r2SCAN predicts that an In atom (bonded to 5 O; 3.11 Å from the defect) at interstitial H (charge +1; as a hydroxyl; nearest metals Zn at 2.5 Å, In at 2.8 Å, In at 2.8 Å, Ga at 3.0 Å and In at 3.1 Å) in amorphous InGaZnO4 (cooled at 270 K/ps) (remark: such values missed their lab check, which had only other elements; a learned potential made the glass) has a quadrupole coupling constant C_Q of ¹¹⁵In of 173 MHz and a η (EFG) of 0.65.